PET-OMAD-S (machine-learned potential) predicts that orthorhombic Sc3Li5 (Cmmm) has a mean atomic volume of 20.5 Å^3/atom. HISS predicts that the (001) surface of Mn2Co (I41/amd) (5.2 Å film) (remark: not the ground state) has a calculated E_gap of 0.00 eV. MACE-MPA-0 (machine-learned potential) predicts that neutral Ir on the Al site in trigonal Al3Au2IrHf3 (P31m) (27 atoms per supercell, pure elements as reference) has a ΔE_f of 0.64 eV. SG4 predicts that tetragonal SnHgCuAgTe4 (I-4) has a calculated energy gap between occupied and unoccupied states of 0.000 eV.